Calculated properties

amorphous SiO2 with 4.1 Si-CH3 per nm², etch step (*O)2Si(CH3)2 + HCl(g) → (*O)SiCl(CH3)2 + *OH (HCl breaking the Si-O back bond), at the Si that starts bonded to O at 1.64, O at 1.65, C at 1.84 and C at 1.85 Å, whose 1.65 Å bond breaks, 1.45 nm² cell by HSE06-D3(BJ)//r2SCAN+rVV10 (remark: not checked against measurements; may include the release of crowding strain; one patch of a glass that a learned potential made; one site of one small amorphous model) => reaction energy ΔE<sub>r</sub> (product relative to isolated reactants) 0.33 eV
bare Ge(100) showing the p(2×2) buckled-dimer structure, reaction MoO2Cl* → MoO2* + Cl* (further dissociation; following MoO2Cl2 → MoO2Cl* + Cl*; the grafted Mo is bonded to three Ge of the surface), cell cross-section 1.28 nm² parallel to the surface by r2SCAN+rVV10 (remark: not checked against measurements) => energy of reaction 0.59 eV